Computed values

crystal & space group & case & theory & remark & result \\
\hline
InAl3O6 & R3 & +0.75% biaxial strain in the (10-10) plane & GGA-PBE & doubtful & hole effective mass (harmonic mean over directions) 2.241 m₀ \\
Cs$_{2}$SiCl$_{2}$F$_{4}$ & I4/mmm & +0.5% (110) biaxial strain & r²SCAN & - & hole effective mass (harmonic mean over directions) 2.202 m₀; strain energy per atom -0.078 meV per atom; average in-plane stress (tensile positive) 0.101 GPa \\
Sr$_{2}$HfTiO$_{6}$ & Pmm2 & +3% (010) biaxial strain & r²SCAN+rVV10 & doubtful & hole effective mass (harmonic mean over directions) 1.418 m₀ \\
ordered Ge$_{0.1}$Si$_{0.9}$ & R3m & - & GFN1-xTB (tight binding) & - & hole effective mass (harmonic mean over directions) 0.288 m₀; Hill shear modulus 45.38 GPa; polycrystalline Young's modulus (Hill) 115.2 GPa; elastic stiffness constant C$_{11}$ 150.7 GPa; elastic stiffness constant C$_{12}$ 53.42 GPa \\
Na$_{2}$Pd$_{3}$Se$_{4}$ & Fddd & - & GGA-PBEsol & - & hole effective mass (harmonic mean over directions) 0.917 m₀ \\
HfTiO4 & Pnc2 & -2.4% biaxial strain in the (001) plane & LAK & doubtful & hole effective mass (harmonic mean over directions) 1.387 m₀ \\
Ag$_{2}$MgHgAs$_{2}$S$_{6}$ & P1 & - & GGA-PBEsol & - & hole effective mass (harmonic mean over directions) 0.877 m₀ \\
Cs4Pb3GeBr12 & Im-3m & - & GGA-PBEsol & - & hole effective mass (harmonic mean over directions) 0.112 m₀ \\
YAlZrO$_{5}$ & Amm2 & external pressure of 6 GPa & MS2 & - & hole effective mass (harmonic mean over directions) 1.984 m₀ \\
PbSiO$_{3}$ & Pm$\bar{3}$m & +0.8% (111) biaxial strain & GLLB-SC & - & hole effective mass (harmonic mean over directions) 0.623 m₀ \\
CuPt-ordered In$_{0.5}$Ga$_{0.5}$P & - & - & WC & - & hole effective mass (harmonic mean over directions) 0.156 m₀ \\
GeSiP2O & Cc & - & GGA-PBEsol & - & hole effective mass (harmonic mean over directions) 0.654 m₀; Hill shear modulus 32.05 GPa; polycrystalline Young's modulus (Hill) 72.64 GPa; Hill-averaged Poisson ratio 0.133; v$_{L}$ (polycrystal) 4.872 km s⁻¹ \\
GaAlPAs & Pmm2 & under uniaxial strain of -2.4% in the [010] direction, other dimensions fixed & WC & - & hole effective mass (harmonic mean over directions) 0.215 m₀ \\
Li$_{2}$TaNbO$_{6}$ & R3 & - & r²SCAN & - & hole effective mass (harmonic mean over directions) 1.942 m₀ \\
BeZnS$_{2}$ & I$\bar{4}$2d & - & TASK & - & hole effective mass (harmonic mean over directions) 0.493 m₀ \\
kappa-Al$_{2}$O$_{3}$ & - & +2% (001) biaxial strain & r²SCAN+D3(BJ)-ATM & - & hole effective mass (harmonic mean over directions) 1.457 m₀; strain energy per atom 10.22 meV per atom; average in-plane stress (tensile positive) 8.973 GPa \\
CsKHCl & P4mm & [001] axis strained uniaxially by +1.2% & GGA-PBEsol & doubtful & hole effective mass (harmonic mean over directions) 1.097 m₀ \\
SnSrHf$_{2}$O$_{6}$ & Amm2 & - & LDA & doubtful & hole effective mass (harmonic mean over directions) 1.389 m₀ \\
HfZr$_{2}$SiO$_{8}$ & C2/m & - & MS2 & - & hole effective mass (harmonic mean over directions) 2.395 m₀ \\
ZrGeTiSiO$_{8}$ & I$\bar{4}$m2 & external pressure of 10 GPa & revTPSS & - & hole effective mass (harmonic mean over directions) 7.493 m₀ \\
B-Ta$_{2}$O$_{5}$ & C2/c & - & r²SCAN & - & hole effective mass (harmonic mean over directions) 3.896 m₀ \\
Cs$_{2}$Sn$_{2}$Cl$_{3}$Br$_{3}$ & Pmm2 & - & r²SCAN & - & hole effective mass (harmonic mean over directions) 0.131 m₀ \\
Sn$_{2}$BiTaO$_{6}$ & Pmm2 & - & rev-vdW-DF2 & doubtful & hole effective mass (harmonic mean over directions) 2.098 m₀ \\
InPO$_{4}$ & P3$_{1}$21 & [1$\bar{1}$00], [11$\bar{2}$0] shear strain component = +1.5% & r²SCAN & doubtful: the result may have an error that comes from the set-up or the analysis & hole effective mass (harmonic mean over directions) 6.067 m₀ \\
ordered In$_{0.625}$Al$_{0.375}$N & C2/m & -0.5% (010) biaxial strain & GGA-PBEsol & - & hole effective mass (harmonic mean over directions) 0.680 m₀; strain energy per atom 0.833 meV per atom; average in-plane stress (tensile positive) -2.225 GPa \\
marcasite-type RuAs$_{2}$ & Pnnm & ε$_{biax}$ = +3% in the (001) plane, all other strains zero & GGA-PBE & doubtful & hole effective mass (harmonic mean over directions) 1.042 m₀ \\
double perovskite Ba$_{2}$YNbO$_{6}$ & - & [111] axis strained uniaxially by -1.5% & GGA-PBEsol & doubtful & hole effective mass (harmonic mean over directions) 1.413 m₀ \\
HfZrO4 & Pc & +2% biaxial strain in the (100) plane, other dimensions held & r²SCAN & - & hole effective mass (harmonic mean over directions) 2.774 m₀ \\
BaSrTi2O6 & P4/mmm & - & LDA & doubtful & hole effective mass (harmonic mean over directions) 1.160 m₀ \\
Mg$_{2}$SiO$_{4}$ & P$\bar{3}$m1 & - & PBE+D3(BJ) & - & hole effective mass (harmonic mean over directions) 3.362 m₀ \\
MgLu2O4 & I4/mmm & - & TASK & - & hole effective mass (harmonic mean over directions) 1.468 m₀ \\
ordered GeS$_{0.25}$Se$_{0.75}$ & Cc & - & LDA & - & hole effective mass (harmonic mean over directions) 0.614 m₀ \\